Computed values

We ran r²SCAN+rVV10 on a neutral Mo vacancy (next to 6 S) in Mo2V2S5Te3 (P3m1) (36-atom cell, from the pure elements) and found that its defect formation energy is 5.64 eV.